Computed values

HISS run on As vacancy near the interface of Al2O3 on As-terminated In0.5Ga0.5As(001), In0.5Ga0.5As side of interface 1 (upper As-terminated (001) face, against Al2O3), 6.8 Å deep, coordinated by 2 Ga + 2 In (remark: one site in one model; one charge is only metastable; the defect moves or rebonds away from this site; includes a wider rearrangement of the stack; not converged with the cell's size; the same calculation in HSE06 missed its lab check) finished: trap energy ET − EV for the -2/-3 transition, with respect to the In0.5Ga0.5As valence band = 0.89 eV